Computed values

Calculations on LaRhSb [I41md] with r2SCAN+rVV10 yield a ρ × λ (worst axis) of 39.7 ×10⁻¹⁶ Ω m².